When Ba3Sr4O7 (R-3m) (element: Ba) is calculated with harmonic phonons in HSE06 (as a correction to r²SCAN's), the root-mean-square displacement of Ba along one axis at 0 K by HSE06 is 0.0376 Å and the root-mean-square displacement of Ba along one axis at 298 K by HSE06 is 0.09 Å.